Calculated properties

Q: What does r²SCAN give for MgAs2O6 [P63/mcm, #193] (at 300 K)?
A: The frequency below which heat is carried (50%) is 106 cm-1 and the frequency below which heat is carried (90%) is 303 cm-1.

Task: estimate the r²SCAN result for YS2 [P21/c, #14] (at 600 K).
Answer: frequency below which heat is carried (50%) 67 cm-1 and frequency below which heat is carried (90%) 168 cm-1

Q: What does r²SCAN give for K2Cd2O3 [P21/c, #14] (at 300 K)?
A: The frequency below which heat is carried (50%) is 73 cm-1 and the frequency below which heat is carried (90%) is 362 cm-1.

Q: What does r²SCAN give for Ca2ScOsO6 [P21/c, #14] (at 600 K)?
A: The frequency below which heat is carried (50%) is 77 cm-1 and the frequency below which heat is carried (90%) is 175 cm-1.

Task: estimate the r2SCAN+U result for FeAu3O6 [C2/m] (at 300 K).
Answer: frequency below which heat is carried (50%) 67 cm-1 and frequency below which heat is carried (90%) 147 cm-1

Q: What does r²SCAN give for zircon-type YAsO4 [I41/amd] (at 600 K)?
A: The frequency below which heat is carried (50%) is 83 cm-1 and the frequency below which heat is carried (90%) is 220 cm-1.

Task: estimate the r2SCAN+rVV10 result for SrCuScTe2Se [Cmcm, #63] (at 300 K).
Answer: frequency below which heat is carried (50%) 43 cm-1 and frequency below which heat is carried (90%) 123 cm-1

Q: What does r2SCAN+rVV10 give for SiSe [Cmc21] (at 600 K)?
A: The frequency below which heat is carried (50%) is 78 cm-1 and the frequency below which heat is carried (90%) is 258 cm-1.

Task: estimate the r²SCAN result for La4Si2O7S3 [I41/amd, #141] (at 300 K).
Answer: frequency below which heat is carried (50%) 46 cm-1 and frequency below which heat is carried (90%) 143 cm-1

Task: estimate the r²SCAN result for double perovskite Ca2GaTaO6 (at 600 K).
Answer: frequency below which heat is carried (50%) 79 cm-1 and frequency below which heat is carried (90%) 308 cm-1

Task: estimate the r²SCAN result for gittinsite (CaZrSi2O7) (at 300 K).
Answer: frequency below which heat is carried (50%) 95 cm-1 and frequency below which heat is carried (90%) 357 cm-1

Task: estimate the r2SCAN+rVV10 result for BaIn2Te2S2 [Cccm, #66] (at 600 K).
Answer: frequency below which heat is carried (50%) 30 cm-1 and frequency below which heat is carried (90%) 100 cm-1